Crystal; System; Theory; QTAIM charge of the H atom with the defect in the +1 charge state [e]; QTAIM charge of the H atom with the defect in the -1 charge state [e]
α-quartz SiO2; H in an interstitial position; r²SCAN; 0.68; -0.73
cubic GaSb; H in an interstitial position; r²SCAN+rVV10; -0.39; -0.44